First-principles data

copper(II) orthovanadate (P-1) by r2SCAN -> formation energy -1.69 eV/atom